CaNi3Si2 (P6/mmm) by DFT (r2SCAN) -> formation energy -0.6 eV per atom